Simulation summary

formula; symmetry; functional; result
InCuTl2F6; Fm-3m; HSE06; "calculated smallest direct band-gap energy E_g,dir 2.21 eV; calculated E_g (with SOC) 2.05 eV; calculated SOC-corrected minimum direct gap 2.05 eV"
Cs3SrCd2Cl9; P-3m1; HSE06; "calculated smallest direct band-gap energy E_g,dir 4.63 eV; calculated E_g (with SOC) 4.60 eV"
Ti2PaNa3Te6; C2/m; HSE06; calculated smallest direct band-gap energy E_g,dir 0.89 eV
TiCeO3Cl; C2/m; r2SCAN+U; calculated smallest direct band-gap energy E_g,dir 1.02 eV